Simulation summary

r2SCAN meta-GGA predicts that an O atom (bonded to 1 Ga and 2 Zn; to 2 Ga and 2 Zn without the defect; 2.74 Å from the defect) at an O vacancy holding two H (charge +2; as one H on metal and a hydroxyl; the missing O was bonded to 1 In, 1 Ga and 1 Zn; nearest metals Ga at 1.8 Å, In at 2.1 Å, Zn at 2.6 Å, Ga at 3.1 Å and Zn at 3.8 Å) in a-InGaZnO4 (low density, 4.75 g/cc) (remark: not checked against measurements; a learned potential made the glass; without the cell's charged background, about 0.2 eV higher per unit of positive charge; with the core hole its sign may differ) has an initial-state O 1s core-level shift (CLS) from the mean O binding energy in the defect-free film of 0.11 eV and an O 1s binding energy shift without final-state effects, relative to the same atom in the absence of the defect of 0.04 eV.